First-principles data

Task: estimate the LDA result for Sb substituting for P in Rh4SiP (space group R-3m) (1 in 4) (remark: doubtful: it includes the strain energy of another functional's geometry).
Answer: energy of substitution 2.26 eV